Task: estimate the r²SCAN+rVV10 result for YPd3Al2 (Imma).
Answer: energy of formation -0.91 eV per atom